Simulation summary

Al2B2N2AsP in Pmm2, orthorhombic; PBE+D3(BJ); density: 3.002 g/cm³; mean distance to the nearest neighbour: 1.836 Å; mean distance from As to its 3 nearest neighbours: 1.886 Å; mean distance from P to its 3 nearest neighbours: 1.812 Å
CaF2-type nickel disilicide(1 1 1) surface, 9.3 Å film; DFT (PBEsol); density of states within about 0.2 eV of the Fermi level: 0.335 states/eV per atom
AlGaSbBi in I212121, orthorhombic; DFT (PBE); energy of formation: -0.06 eV per atom
ZrHfSe2Te2 in P3m1, trigonal; r²SCAN+D3(BJ)-ATM; density of states within about 0.4 eV of the Fermi level: 0.128 states/eV per atom
AlGaInSb3(11-20) surface in P3m1, trigonal, 6.7 Å film; DFT (PBE); theoretical band gap: 0.21 eV
ZnCdO2(11-20) surface in R3m, rhombohedral, 6.9 Å film; r2SCAN meta-GGA; mean distance to the nearest neighbour: 1.963 Å; distance between the film's outermost nuclei: 5.454 Å; shortest distance between two atoms: 1.861 Å
ScBiGa2O6 in R3; WC; energy of formation: -2.13 eV per atom
ZnCdGa4O8 in F-43m; LDA (VWN); mean electron mass: 0.22 electron masses